rSCAN run on Hf3Zr3CoAlIn in P-6 (remark: doubtful: it includes the strain energy of another functional's geometry) finished: mixing enthalpy with respect to P-62m Hf3Zr3CoIn2 and P-62m Hf3Zr3CoAl2 = -0.775 meV/atom